Simulation summary

crystal, space group, system, functional, remark, energy of formation [eV]
intermetallic Sr₂Au₃Ga, Pmm2, "neutral vacant Au site (Va(Au)) (next to 1 Au and 2 Ga), vs. pure elements, 24 atoms/cell", HSE06 hybrid DFT, doubtful: it includes the strain energy of another functional's geometry, 1.4
barium palladium silver antimonide Ba₂Pd₃AgSb₄, P4̄m2, "neutral vacant Sb site (Va(Sb)) (site 1 of 3), vs. pure elements, 30 atoms/cell", SevenNet-0 (machine-learned potential), -, 1.3
intermetallic SrCa₅Zn₆, C2/m, "neutral vacant Ca site (Va(Ca)) (site 3 of 3), vs. pure elements, 36 atoms/cell", MACE-MPA-0 (machine-learned potential), -, 1.6
Mg8In, I4/mmm, "neutral O interstitial, 27-atom cell, Mg-rich", MACE-MPA-0 (machine-learned potential), -, -4.5
SnMgSi₂O₆, -, "neutral vacant O site (Va(O)) (next to 1 Mg and 2 Si) in a sheet, vs. pure elements, 30 atoms/cell", DFT-LDA, doubtful: it includes the strain energy of another functional's geometry, 6.6
intermetallic Nb₂NiAl₃, P6₃/mmc, "neutral Al on the Ni site (Al(Ni)), vs. pure elements, 36 atoms/cell", BEEF-vdW, doubtful: it includes the strain energy of another functional's geometry, 1.0
CaCo2SiGe, I4mm, "neutral Ge vacancy, 25-atom cell, from the pure elements", mBEEF, doubtful: it includes the strain energy of another functional's geometry, 3.5
cesium potassium indium iodide CsKIn₂I₄, P2/m, "neutral Cs on the K site (Cs(K)), vs. pure elements, 32 atoms/cell", r2SCAN+rVV10, doubtful: it includes the strain energy of another functional's geometry, -0.3
intermetallic Fe₁₄CoPt, Pm3̄m, "neutral Pt on the Fe site (Pt(Fe)) (site 3 of 3), vs. pure elements, 32 atoms/cell", SevenNet-l3i5 (machine-learned potential), -, -1.4
intermetallic Nb₁₂Al₃Sn, Pmmm, "neutral Al on the Nb site (Al(Nb)) (site 2 of 5), vs. pure elements, 32 atoms/cell", optPBE-vdW, doubtful: it includes the strain energy of another functional's geometry, -0.3
MnC₂N₂S₂, P1̄, "neutral vacant S site (Va(S)), vs. pure elements, 28 atoms/cell", r2SCAN+rVV10, -, 1.6
intermetallic NbRuPt₂, P4/mmm, "neutral Nb on the Ru site (Nb(Ru)), vs. pure elements, 32 atoms/cell", GGA-PBEsol, -, 0.0
Zn₂HgS₂Te, P3m1, "neutral vacant Hg site (Va(Hg)), vs. pure elements, 24 atoms/cell", PET-OMat-S (machine-learned potential), -, 1.7
Ni6AgS8, R-3, "neutral S vacancy (next to 4 Ni), 30-atom cell, from the pure elements", DFT-LDA, doubtful: it includes the strain energy of another functional's geometry, 1.4
cesium potassium antimonide CsKSb₃, Fmmm, "neutral vacant Sb site (Va(Sb)) (8-fold site), vs. pure elements, 30 atoms/cell", GAM, -, 1.0
magnesium gallium nitride Mg₆Ga₅N, R3̄c, "neutral native Mg interstitial (Mgᵢ), vs. pure elements, 24 atoms/cell", GAM, doubtful: it includes the strain energy of another functional's geometry, 1.1